{"formula": "Co₃Cu", "sg": "I4/mmm", "case": "-1.6% biaxial strain in the (110) plane", "xc": "DFT (PBEsol)", "ε_zz (z normal to the (110) plane) [%]": 1.459}